Nd2CuScS5 (Cmc21) by r²SCAN => distance to the next valence band 0.24 eV
triclinic C₂₀H₁₅N₂OP (P-1) by r2SCAN+rVV10 => distance to the next valence band 0.08 eV
monoclinic C₆H₁₀BaNiO₁₁ (Cc) by r2SCAN+U+rVV10 => bulk modulus 25 GPa
orthorhombic GaSiY (Imma) by r²SCAN => nearest neighbours (Ga–Si) 2.34 Å, nearest neighbours (Y–Si) 3.03 Å
monoclinic FeNi₆Rh₂ (C2/m) by r²SCAN => site moments (Fe) 3.21 μB, site moments (Rh) 0.79 μB
Mg2AuGa2 (C2/m) by r²SCAN => interband ε2 (0.5 eV) 83, interband ε2 (0.75 eV) 52, interband ε2 (1 eV) 32, interband ε2 (1.25 eV) 28, interband ε2 (1.5 eV) 26, interband ε2 (2 eV) 23
orthorhombic CS₂Y₃ (Immm) by r²SCAN => shear modulus 74.1 GPa, Young's modulus 180 GPa, Poisson ratio 0.21, density 4.80 g/cm³, hydrostatic bulk modulus 104 GPa, universal anisotropy index 0.30
Hg2CuTi-type AlMn₂Ni by r²SCAN => net moment 0.15 μB per atom
Co2FeF6 (P42/mnm) by r2SCAN+U => shear modulus 33.8 GPa, Young's modulus 92.3 GPa, Poisson ratio 0.37, density 4.48 g/cm³, hydrostatic bulk modulus 113 GPa, universal anisotropy index 3.6
CuInCr4Se8 (F-43m) by HSE06 => calculated band gap 0.56 eV
4H-BaO₃Ru by r²SCAN => mean Bader basin volume (Ba) 21.8 Å³, mean Bader basin volume (Ru) 10.4 Å³, mean Bader basin volume (O) 12.0 Å³
Hf2Zr3TiN6 (C2/m) by r²SCAN => states at the Fermi level per eV per atom of its element (Hf 5d) 0.33, states at the Fermi level per eV per atom of its element (Zr 4d) 0.52, states at the Fermi level per eV per atom of its element (Ti 3d) 1.11, states at the Fermi level per eV per atom of its element (N 2p) 0.11
monoclinic BiO₆Ra₂Ta (C2/m) by HSE06 => calculated least direct gap 3.79 eV, calculated band gap with spin-orbit coupling 3.02 eV, calculated least direct gap with spin-orbit coupling 3.02 eV
trigonal F₆K₂Pb (P-3m1) by r²SCAN => nearest neighbours (Pb–F) 2.07 Å, nearest neighbours (K–F) 2.75 Å
LaCuSbO (P4/nmm) by r²SCAN => plasma frequency 3.46 eV, rms Fermi velocity 5.45 ×10⁵ m/s, resistivity times mean free path 24.0 ×10⁻¹⁶ Ω m², lowest plasma frequency 1.34 eV, highest plasma frequency 4.13 eV, resistivity times mean free path along best axis 17.6 ×10⁻¹⁶ Ω m²
ScPdAu6 (C2/m) by r²SCAN => reflectance (450 nm) 53 %, reflectance (550 nm) 49 %, reflectance (633 nm) 52 %, reflectance (650 nm) 53 %
tetragonal Fe₂Ir₆Ni (P4₂/mnm) by r²SCAN => largest spin moment within a sphere 3.09 μB, mean spin splitting in the top 1 eV of filled states 0.051 eV, mean spin splitting in the bottom 1 eV of empty states 0.048 eV, best other order less best altermagnet 12 meV per magnetic atom
tetragonal HfY₄Zn₅ (P4/mmm) by r²SCAN => nearest neighbours (Hf–Zn) 2.87 Å, nearest neighbours (Y–Zn) 3.06 Å
Li(H2SO4)3(HSO4) (P1) by r²SCAN => r2SCAN gap without the coupling 6.89 eV
rhombohedral LiN₄Na₃O₁₂ (R32) by r²SCAN => energy above hull 36 meV/atom, cohesive energy 3.87 eV/atom, density 2.21 g/cm³
tetragonal Ba₅GeIn₂ (I4/mcm) by r²SCAN => volume 42.5 Å³ per atom
Mo12Ga2AlSi (Pmmm) by r²SCAN => colour CIELAB (L*) 81, colour CIELAB (a*) -1, colour CIELAB (b*) 2, colour CIELAB (C*) 2
orthorhombic Ag₃Ca₃Ga₈ (Immm) by r²SCAN => energy of formation -0.43 eV per atom
orthorhombic InMg₆Ni₂ (Immm) by r²SCAN => mean Bader charge (Mg) 1.40 e, mean Bader charge (Ni) -2.95 e, mean Bader charge (In) -2.52 e